Calculated properties

Compound  Space group  Method  Remark  Calculated bandgap energy [eV]  experimental value
cubic Cu7 Rh1  Fm-3m, #225  DFT (r2SCAN)  -  0.0  -
monoclinic Mg1 Se3 Zn2  Cc, #9  hybrid DFT (HSE06)  -  2.8  -
InSb3Se6  P21/m  r2SCAN+rVV10  -  0.4  -
orthorhombic CaHfO3  Pnma  DD-r2SCANH with spin-orbit coupling  -  7.2  -
tetragonal As1 Be1 Li1  P4/nmm, #129  an optimally tuned hybrid with spin-orbit coupling  -  1.7  -
orthorhombic Gd1 La2 O3  Immm, #71  hybrid DFT (HSE06)  -  0.0  -
orthorhombic Ba1 Cu1 La1 Te3  Pnma, #62  hybrid DFT (HSE06)  -  1.4  -
BaFeN2  Cmce  hybrid DFT (HSE06)  -  1.4  -
monoclinic Cs1 Cu1 Hf1 Te3  P2$_{1}$/m, #11  hybrid DFT (HSE06)  -  0.7  -
cubic O8 Sn1 Zr3  P-43m, #215  hybrid DFT (HSE06)  -  5.8  -
orthorhombic Ca5 In2 Sb6  Pbam, #55  hybrid DFT (HSE06)  -  0.6  optical gap 0.64 eV (Ca5Ga2As6 type, optical absorption)
CdGaON  Pca21  hybrid DFT (HSE06)  -  1.7  -
rhombohedral Bi6 Np1 O12  R-3, #148  DFT (r2SCAN)  -  2.1  -
rhombohedral Al1 P1 Se1 Zn1  R3m, #160  hybrid DFT (HSE06)  -  2.9  -
monoclinic F2 Ge2 Ho3 Li1 O8  C2/c, #15  hybrid DFT (HSE06)  4f levels left out  6.2  -
tetragonal strontium dioxide  I4/mmm, #139  r2SCANh  -  4.3  -